the reactant complex of the gas-phase oxidative addition Rh(C2H4)(acac) + N2H4 → Rh(C2H4)(acac)(NH2)2 (singlet; acac: acetylacetonate) was studied in ωB97X-D3(BJ), where its interatomic distance for the N–N bond that undergoes cleavage equals 1.46 Å, its Mayer bond index of the scissile N–N bond equals 1.04, its Rh-N distance, shorter of the reaction's new bonds equals 2.05 Å, its Mayer bond order (MBO) of the shorter Rh–N bond made in the reaction equals 0.54, its r(Rh–N) for the longer of the bonds formed in the reaction equals 2.99 Å and its MBO of the longer Rh–N bond formed by the reaction equals 0.04.